Calculated properties

Si2N2O in Cmc21, Al on Si's site next to N on O's site, charge 0, spin 1, about C1 symmetry, nucleus: Al with 4 N at 1.78 to 1.88 Å, part of the defect, 1.88 Å from the atom with the most spin by r2SCAN on HSE06 geometries -> ²⁷Al C_Q 10.3 MHz, local spin population from Voronoi analysis -0.010 electrons
corundum (Al2O3), Rh in an interstitial position, charge 0, spin 1/2, about C1 symmetry, nucleus: Al with 6 O at 1.85 to 1.97 Å, 3.99 Å from the atom with the most spin by r2SCAN on HSE06 geometries -> ²⁷Al C_Q 1.71 MHz, local spin population from Voronoi analysis 0.005 electrons
wurtzite AlN in P63mc, Al-site Na, charge +1, spin 3/2, about C3v symmetry, nucleus: Al with 4 N at 1.86 to 1.90 Å, 3.22 Å from the atom with the most spin, mean of 3 alike by r2SCAN on HSE06 geometries -> ²⁷Al C_Q -2.73 MHz, local spin population from Voronoi analysis -0.002 electrons
hafnon (HfSiO4), complex formed by Si-site Al and Si-site Al, charge -1, spin 1/2, about Cs symmetry, nucleus: Al with 4 O at 1.72 to 1.73 Å, part of the defect, 3.29 Å from the atom with the most spin by PBEsol on HSE06 geometries (remark: this charge is never the stable one) -> ²⁷Al C_Q -9.47 MHz, local spin population from Voronoi analysis -0.002 electrons
B1 MgO, complex formed by Mg-site Ti and Mg-site Al, charge +1, spin 1, about C2v symmetry, nucleus: Al with 6 O at 1.95 to 1.97 Å, part of the defect, 3.0 Å from the atom with the most spin by HSE06 -> ²⁷Al C_Q 0.90 MHz, nuclear quadrupole coupling asymmetry η 0.53, local spin population from Voronoi analysis 0.004 electrons, spin-up minus spin-down s occupation in the atom's PAW sphere 0.002 electrons, d contribution to the site's PAW-sphere spin magnetisation 0.001 electrons
HfO2 in Pca21, Al on Hf's site next to N on O's site, charge +1, spin 1/2, on the O site with 3 Hf at a mean 2.10 Å, about C1 symmetry, nucleus: Al with 4 O at 1.81 to 2.02 Å and 1 N at 1.93 Å, part of the defect, 1.93 Å from the atom with the most spin by PBEsol on HSE06 geometries (remark: the electron may be partly the host's own) -> ²⁷Al C_Q -10.2 MHz, local spin population from Voronoi analysis -0.003 electrons
InGaZnO4 in P2/m, complex formed by Zn-site Li and Zn-site Al, Ga and Zn ordered in rows, charge +1, spin 1/2, about C1 symmetry, nucleus: Al with 5 O at 1.80 to 2.09 Å, part of the defect, 4.14 Å from the atom with the most spin by DD-PBE0 on HSE06 geometries -> ²⁷Al C_Q 4.38 MHz, local spin population from Voronoi analysis 0.000 electrons
monoclinic ZrO2, complex formed by O-site N and Zr-site Al, charge +1, spin 1/2, on the O site with 3 Zr at a mean 2.09 Å, about C1 symmetry, nucleus: Al with 4 O at 1.79 to 2.08 Å and 1 N at 1.93 Å, part of the defect, 1.93 Å from the atom with the most spin by HSE06 (remark: this charge is never the stable one) -> ²⁷Al C_Q -7.13 MHz, nuclear quadrupole coupling asymmetry η 0.62, local spin population from Voronoi analysis -0.002 electrons, spin-up minus spin-down s occupation in the atom's PAW sphere -0.003 electrons, spin-up minus spin-down p occupation in the atom's PAW sphere -0.004 electrons, d contribution to the site's PAW-sphere spin magnetisation 0.001 electrons